DFT results

[PBEsol] cristobalite-type BPO4 (I-4), +0.5% biaxial strain in the (001) plane: transverse elastic wave velocity in the polycrystal = 4.660 km s⁻¹, Debye temperature derived from elastic moduli = 688.1 K